Bi(01-12) grown on YN(100) / r2SCAN+rVV10 / shortest distance across: 2.98 Å / interface dipole: 0.979 eV
Au(100) grown on Sr2Ta2O7(010), coincidence cell 2 / r2SCAN+rVV10 / shortest distance across: 2.55 Å / interface dipole: 0.747 eV
Pt2Te3(0001) grown on MoSe2(0001) / r2SCAN+rVV10 / shortest distance across: 3.69 Å / interface dipole: -0.0750 eV
NiPS3(001) grown on Si(111) / r2SCAN+rVV10 / shortest distance across: 2.28 Å
Fm-3m NbN(100) on Fm-3m HfO2(111) / r2SCAN+rVV10 / shortest distance across: 2.11 Å / interface dipole: 0.0189 eV
Nb(111) grown on BaMg2Bi2(0001) / r2SCAN+rVV10 / shortest distance across: 2.83 Å / interface dipole: 0.725 eV
Re(0001) grown on Sb2Se3(100) / r2SCAN+rVV10 / shortest distance across: 2.48 Å / interface dipole: 0.372 eV
TiGa3(101) grown on MgTe2O5(010) / r2SCAN+rVV10 / shortest distance across: 1.83 Å / interface dipole: -0.0120 eV
Fm-3m Au(110) on Cmce FeSi2(110) / r2SCAN+rVV10 / shortest distance across: 2.34 Å / interface dipole: 0.0251 eV
Pm-3n Mo3Ge(100) on P41212 SiO2(001) / r2SCAN+rVV10 / shortest distance across: 2.15 Å / interface dipole: -2.23 eV
R-3m Sb(0001) on Fd-3m C(111) / r2SCAN+rVV10 / shortest distance across: 2.35 Å
Pm-3n V3Si(100) on R-3 BaSnF6(01-12) / r2SCAN+rVV10 / shortest distance across: 1.98 Å / interface dipole: 0.369 eV
WN(10-12) grown on CdZnTe2(001) [zincblende (100)], coincidence cell 3 / r2SCAN+rVV10 / shortest distance across: 2.56 Å / interface dipole: 0.261 eV
TaB(001) grown on GeSb2Te4(0001) / r2SCAN+rVV10 / shortest distance across: 2.26 Å / interface dipole: -0.756 eV
Ta5Si3(110) grown on Rb2S3(110) / r2SCAN+rVV10 / shortest distance across: 2.42 Å / interface dipole: 0.579 eV
Ta2AlC(0001) grown on cubic SrZrO3(110) / r2SCAN+rVV10 / shortest distance across: 2.12 Å / interface dipole: 2.50 eV